DFT results

According to PBEsol, a (010) slab of monoclinic palladium nickel telluride (Pd2NiTe6) in C2/m, monoclinic (slab thickness = 4.0 Å) has a density of electronic states g(E) within roughly 0.2 eV on either side of the Fermi level of 0.559 states/eV per atom.
At the LDA level, tetragonal intermetallic ZrAg2In(110) in P4mm, tetragonal (slab thickness = 9.0 Å) shows a density of electronic states g(E) within roughly 0.2 eV on either side of the Fermi level of 0.806 states/eV per atom.
At the r²SCAN level, the (110) surface of SrLa4Se5 in I4/mmm (9.1 Å film) shows a density of electronic states g(E) within roughly 0.2 eV on either side of the Fermi level of 0.472 states/eV per atom.
At the HSE06 level, the (10-11) surface of Ru6Pt in R-3m (9.3 Å film) shows a density of electronic states g(E) within roughly 0.2 eV on either side of the Fermi level of 1.022 states/eV per atom.
According to r²SCAN+rVV10, cubic intermetallic HfMnIr2(110) in Fm-3m, cubic (slab thickness = 4.4 Å) has a density of electronic states g(E) within roughly 0.2 eV on either side of the Fermi level of 0.578 states/eV per atom, a spin polarisation in the vicinity of the Fermi level of 23.06 % and a maximum atom-resolved spin moment of 4.184 μ_B.
According to r²SCAN, rhombohedral intermetallic Co4PtNi3 in R3m, rhombohedral has a density of electronic states g(E) within roughly 0.2 eV on either side of the Fermi level of 0.954 states/eV per atom, a spin polarisation in the vicinity of the Fermi level of -71.03 % and a maximum atom-resolved spin moment of 2.002 μ_B.
At the r²SCAN+SOC level, orthorhombic iridium palladium silicide (IrPdSi2) in Pmc21, orthorhombic shows a density of electronic states g(E) within roughly 0.2 eV on either side of the Fermi level of 0.190 states/eV per atom.
At the optB88-vdW level, tetragonal intermetallic CoPtNi2(110) in P4mm, tetragonal (slab thickness = 7.4 Å) shows a density of electronic states g(E) within roughly 0.2 eV on either side of the Fermi level of 1.425 states/eV per atom, a spin polarisation in the vicinity of the Fermi level of -63.57 % and a maximum atom-resolved spin moment of 1.897 μ_B.
At the mBEEF level, cubic intermetallic Co3Ni in Pm-3m, cubic shows a density of electronic states g(E) within roughly 0.2 eV on either side of the Fermi level of 0.687 states/eV per atom, a spin polarisation in the vicinity of the Fermi level of -64.71 % and a maximum atom-resolved spin moment of 1.885 μ_B.
According to HISS, a (10-10) slab of hexagonal titanium copper silicide (Ti3Cu4Si2) in P-62m, hexagonal (slab thickness = 20.9 Å) has a density of electronic states g(E) within roughly 0.2 eV on either side of the Fermi level of 0.325 states/eV per atom.
At the HSEsol level, a (10-10) film of intermetallic TiV2 (about 13 Å thick, with zinc in place of the outermost vanadium) shows a density of electronic states g(E) within roughly 0.2 eV on either side of the Fermi level of 0.901 states/eV per atom.
At the r²SCAN level, a (101) film of iron cobalt nitride (Fe6Co2N) (~8 Å thick, indexed on the ordered crystal's axes) shows a density of electronic states g(E) within roughly 0.2 eV on either side of the Fermi level of 0.463 states/eV per atom, a spin polarisation in the vicinity of the Fermi level of -39.17 % and a maximum atom-resolved spin moment of 2.949 μ_B.
At the OFR2 level, NbMnRuIr in F-43m shows a density of electronic states g(E) within roughly 0.2 eV on either side of the Fermi level of 0.294 states/eV per atom, a mean magnitude of the group velocity on the Fermi surface of 4.165 10⁵ m/s, a spin polarisation in the vicinity of the Fermi level of 17.24 % and a maximum atom-resolved spin moment of 3.783 μ_B.
At the r²SCAN level, a (110) slab of tetragonal calcium indium oxide (Ca4In2O) in I41/amd, tetragonal (slab thickness = 8.6 Å) shows a density of electronic states g(E) within roughly 0.2 eV on either side of the Fermi level of 0.414 states/eV per atom.
According to HSE06, the (100) surface of WMo in P4/nmm (6.7 Å film) has a density of electronic states g(E) within roughly 0.2 eV on either side of the Fermi level of 0.614 states/eV per atom.
At the LDA+U level, TbPtP in P-6m2 shows a density of electronic states g(E) within roughly 0.2 eV on either side of the Fermi level of 0.380 states/eV per atom, a mean magnitude of the group velocity on the Fermi surface of 4.836 10⁵ m/s, a spin polarisation in the vicinity of the Fermi level of -2.05 % and a maximum atom-resolved spin moment of 5.945 μ_B.
At the PBEsol level, cubic intermetallic RhNi3(111) in Pm-3m, cubic (slab thickness = 6.2 Å) shows a density of electronic states g(E) within roughly 0.2 eV on either side of the Fermi level of 1.682 states/eV per atom, a spin polarisation in the vicinity of the Fermi level of -55.94 % and a maximum atom-resolved spin moment of 0.871 μ_B.
According to PBEsol, the (001) surface of NbW in P4/nmm (6.5 Å film) has a density of electronic states g(E) within roughly 0.2 eV on either side of the Fermi level of 1.784 states/eV per atom.
At the vdW-DF-cx level, Al in R-3m shows a density of electronic states g(E) within roughly 0.2 eV on either side of the Fermi level of 0.407 states/eV per atom and a mean magnitude of the group velocity on the Fermi surface of 12.50 10⁵ m/s.
According to vdW-DF3-opt2, tetragonal intermetallic V5CoPt4 in P4/mmm, tetragonal has a density of electronic states g(E) within roughly 0.2 eV on either side of the Fermi level of 0.867 states/eV per atom.
According to r²SCAN+rVV10, a (11-20) slab of hexagonal tantalum iron boride (TaFeB4) in P6/mmm, hexagonal (slab thickness = 9.3 Å) (remark: doubtful: the cells may be in different spin or electronic states, so their differences needn't come from the stated change) has a density of electronic states g(E) within roughly 0.2 eV on either side of the Fermi level of 0.462 states/eV per atom.
According to r²SCAN+rVV10, a (10-10) slab of hexagonal calcium nickel indium germanide (Ca3NiIn3Ge2) in P-62m, hexagonal (slab thickness = 18.9 Å) has a density of electronic states g(E) within roughly 0.2 eV on either side of the Fermi level of 0.438 states/eV per atom.
According to HSE12s+SOC, monoclinic intermetallic PtNiZn3(001) in C2/c, monoclinic (slab thickness = 4.3 Å) (remark: doubtful) has a density of electronic states g(E) within roughly 0.2 eV on either side of the Fermi level of 0.392 states/eV per atom.
At the BEEF-vdW level, monoclinic intermetallic Sc3Zn4Al2(010) in C2/m, monoclinic (slab thickness = 8.6 Å) shows a density of electronic states g(E) within roughly 0.2 eV on either side of the Fermi level of 0.939 states/eV per atom.
At the TM level, hexagonal ruthenium trioxide in P6322, hexagonal shows a density of electronic states g(E) within roughly 0.2 eV on either side of the Fermi level of 0.409 states/eV per atom.
At the BEEF-vdW level, a (100) slab of tetragonal lanthanum manganese titanium germanide (LaMnTiGe2) in I-4m2, tetragonal (slab thickness = 8.1 Å) (remark: doubtful) shows a density of electronic states g(E) within roughly 0.2 eV on either side of the Fermi level of 0.794 states/eV per atom, a spin polarisation in the vicinity of the Fermi level of -1.20 % and a maximum atom-resolved spin moment of 3.052 μ_B.
At the PBEsol level, tetragonal intermetallic ZrAg5(110) in P4/mmm, tetragonal (slab thickness = 4.1 Å) (remark: doubtful) shows a density of electronic states g(E) within roughly 0.2 eV on either side of the Fermi level of 0.864 states/eV per atom.
According to PBEsol, monoclinic intermetallic Ca2Pd2Ga(100) in C2/c, monoclinic (slab thickness = 4.8 Å) (remark: doubtful) has a density of electronic states g(E) within roughly 0.2 eV on either side of the Fermi level of 0.567 states/eV per atom.
At the PBEsol level, hexagonal intermetallic Mg4IrPdIn2(11-20) in P-6m2, hexagonal (slab thickness = 4.6 Å) shows a density of electronic states g(E) within roughly 0.2 eV on either side of the Fermi level of 0.488 states/eV per atom.
According to r²SCAN, tetragonal AsSn3Te2 in I4/mmm, tetragonal (remark: doubtful) has a density of electronic states g(E) within roughly 0.2 eV on either side of the Fermi level of 0.391 states/eV per atom.
According to PBEsol, TiTaAlN in P-6m2 has a density of electronic states g(E) within roughly 0.2 eV on either side of the Fermi level of 0.419 states/eV per atom, a polycrystalline shear modulus in the Voigt-Reuss-Hill approximation of 117.7 GPa, a Hill Young's modulus EH of 293.1 GPa, a single-crystal elastic constant C11 of 326.8 GPa, a single-crystal elastic constant C12 of 126.5 GPa and a single-crystal elastic constant C13 of 118.3 GPa.
According to r²SCAN+SOC, monoclinic intermetallic Au4Cu5Zn(010) in C2/m, monoclinic (slab thickness = 7.7 Å) has a density of electronic states g(E) within roughly 0.2 eV on either side of the Fermi level of 0.304 states/eV per atom.